DFT results

Task: estimate the r2SCAN+D4 result for AlLiCs2Cl6 (Fm-3m) (at 1 gigapascals).
Answer: lowest optical phonon frequency at Γ (imaginary shown as negative) 66.35 1/cm, ⟨ε∞⟩ 2.958, zero-frequency electronic refractive index (directional average) 1.720 and double refraction (ne − no) 0.000